Simulation summary

* c-boron phosphide, Ge substitutional on P, defects of charge -1 at 1 × 10²⁰ cm⁻³, no scattering by free electrons or holes: HSE06 (partly with r2SCAN force constants) + T-matrix and Boltzmann transport (remark: the same calculation in r2SCAN missed its lab check on dopants that give free carriers) mean defect scattering rate of 1.5 THz phonons 0.070 ns⁻¹, mean defect scattering rate of 2 THz phonons 0.25 ns⁻¹, mean defect scattering rate of 3 THz phonons 1.8 ns⁻¹, mean defect scattering rate of 4 THz phonons 11 ns⁻¹, mean defect scattering rate of 6 THz phonons 230 ns⁻¹, mean defect scattering rate of 8 THz phonons 91 ns⁻¹